Simulation summary

[hybrid DFT (HSE06)] Lu4NiGa12 (Im-3m), structure optimized with r2SCAN: ballistic conductance per area (across the (001) plane) = 0.225 ×10¹⁵ S/m², ballistic conductance per area (across the (110) plane) = 0.226 ×10¹⁵ S/m², ballistic conductance per area (across the (111) plane) = 0.232 ×10¹⁵ S/m²
[PBE0-D3(BJ)//ωB97X-D3(BJ)] the gas-phase dissociative ionization e⁻ + Ru(allyl)I(CO) → RuI(CO)⁺ + allyl + 2 e⁻ (remark: not checked against measurements): thermochemical threshold energy at 0 K = 11.31 eV